Simulation summary

Formula & Symmetry & System & Functional & Remark & Result \\
\hline
KCNO & Pbcm & - & PBEsol & - & static relative permittivity 6 \\
Ge1 Ni1 O3 & No. 148 & R-3 order with 62% unlike pairs & HSE06 & not the ground state & formation energy from the elements -1.5 eV per atom \\
C$_6$H$_{11}$NO$_5$ & No. 1 & - & SevenNet-l3i5+D3(BJ) (machine-learned potential) & - & Voigt–Reuss–Hill shear modulus 9.70 GPa; Young's modulus (Voigt–Reuss–Hill average) 24.58 GPa; ν$_H$ 0.268 \\
Pb3 S1 Sn1 Te3 & No. 8 & - & LDA & - & calculated direct gap E$_g$,dir 0.535 eV \\
LaYO3 & R-3 & R-3 order with 50% unlike pairs & HSE06 & - & atomic volume 16 Å3/atom \\
Fe4 Ga1 Ir2 Sn1 & No. 115 & - & LAK & - & density of states within about 0.2 eV of the Fermi energy 0.589 states/eV per atom; spin polarization near the Fermi level -44.78 %; maximum local spin moment 3.144 μ_B \\
Bi2 O5 Sn1 & No. 36 & - & HSE06 & - & calculated direct gap E$_g$,dir 3.217 eV; median optical transition energy E$_{med}$ 7.824 eV \\
Hg1 O8 Si1 Zn5 & No. 71 & - & r2SCAN & - & atomic volume 11 Å3/atom \\